crystal & symmetry & method & permittivity at 633 nm (ε1) & permittivity at 633 nm (ε2) \\
\hline
BiInSn2Te4 & I-4m2, tetragonal & r²SCAN+rVV10 & -12 & 32 \\
ErPdPb & P-62m, hexagonal & DFT (r2SCAN) & -0.45 & 25 \\
Sc4Pt3Ag & R-3m & DFT (r2SCAN) & -5.4 & 6.9 \\
Y5RuAu2 & Pbam, orthorhombic & DFT (r2SCAN) & -0.71 & 15 \\
Y6C2NTe3 & C2/m, monoclinic & DFT (r2SCAN) & 11 & 7.6 \\
Mg2Ir3Si & R-3m, rhombohedral & DFT (r2SCAN) & -0.42 & 24 \\
Sc2IrZn16 & R3m, rhombohedral & DFT (r2SCAN) & -2.1 & 21 \\
LaNiPdAs2 & P4/nmm, tetragonal & DFT (r2SCAN) & 2.0 & 14 \\